Q: What does PBEsol + Landauer transport give for S at the Σ5 (310)[001] symmetric tilt grain boundary of Rh (fcc) (interstitial, 1.09 solute atoms/nm²) (remark: the same calculation in r2SCAN missed its lab check on pure metals' clean boundaries; may not be converged)?
A: The specific resistance added to the clean boundary's is -0.012 fΩ m², the specific resistance is 0.531 fΩ m², the mean electron reflection probability is 55.5 % and the Landauer conductance per area is 1.045 ×10¹⁵ S/m².

Task: estimate the r2SCAN + Landauer transport result for W at the (11-24)[1-100] symmetric tilt grain boundary in hcp Ru (substitutional at Ru site, 3.1 solute atoms/nm²) (remark: this method missed its lab check on pure metals' clean boundaries; may not be converged).
Answer: specific resistance added to the clean boundary's 0.008 fΩ m², specific resistance 0.751 fΩ m², mean electron reflection probability 57.0 % and Landauer conductance per area 0.7584 ×10¹⁵ S/m²

Q: What does PBEsol + SOC + Landauer transport give for Si at the Σ9 (221)[1-10] symmetric tilt grain boundary in fcc Ir (interstitial, 1.13 solute atoms per nm²) (remark: the same calculation in r2SCAN missed its lab check on pure metals' clean boundaries; may not be converged)?
A: The specific resistance added to the clean boundary's is 0.031 fΩ m², the specific resistance is 0.702 fΩ m², the mean electron reflection probability is 56.8 % and the Landauer conductance per area is 0.8091 ×10¹⁵ S/m².

Q: What does r2SCAN + Landauer transport give for Ag at the Σ5 (310)[001] symmetric tilt grain boundary of Cu (fcc) (substitutional at Cu site, 4.95 solute atoms/nm²) (remark: this method missed its lab check on pure metals' clean boundaries)?
A: The specific resistance added to the clean boundary's is 0.036 fΩ m², the specific resistance is 0.189 fΩ m², the mean electron reflection probability is 17.8 % and the Landauer conductance per area is 0.9412 ×10¹⁵ S/m².

Task: estimate the r2SCAN + Landauer transport result for the MnP-type NiSi (110) twin boundary with C in place of Si (with 1.47 solute atoms per square nanometre) (remark: this method missed its lab check on pure metals' clean boundaries).
Answer: specific resistance added to the clean boundary's 0.36 fΩ m², specific resistance 1.53 fΩ m², mean electron reflection probability 48.1 % and Landauer conductance per area 0.3143 ×10¹⁵ S/m²

Task: estimate the LAK + Landauer transport result for the P-doped Σ5 (310)[001] symmetric tilt grain boundary in bcc Mo (interstitial, 6.37 solute atoms/nm²) (remark: the same calculation in r2SCAN missed its lab check on pure metals' clean boundaries; the solute changed the boundary's structure; may not be converged).
Answer: specific resistance added to the clean boundary's 0.575 fΩ m², specific resistance 1.28 fΩ m², mean electron reflection probability 60.3 % and Landauer conductance per area 0.4713 ×10¹⁵ S/m²

Task: estimate the r2SCAN + Landauer transport result for the (101) symmetric tilt grain boundary about the [010] axis in θ-CuAl<sub>2</sub>, with Ru replacing Cu (with 1.08 solute atoms per square nanometre) (remark: this method missed its lab check on pure metals' clean boundaries; a lower structure of the clean boundary exists; may not be converged).
Answer: specific resistance added to the clean boundary's 0.095 fΩ m², specific resistance 0.764 fΩ m², mean electron reflection probability 42.7 % and Landauer conductance per area 0.5593 ×10¹⁵ S/m²

Task: estimate the PBEsol + Landauer transport result for substitutional P on the Ni site of the Σ9(221)[1-10] symmetric tilt grain boundary in CsCl-type NiAl (with 4.06 solute atoms per square nanometre) (remark: the same calculation in r2SCAN missed its lab check on pure metals' clean boundaries; a lower structure may exist; may not be converged).
Answer: specific resistance added to the clean boundary's 0.17 fΩ m², specific resistance 1.23 fΩ m², mean electron reflection probability 56.6 % and Landauer conductance per area 0.4611 ×10¹⁵ S/m²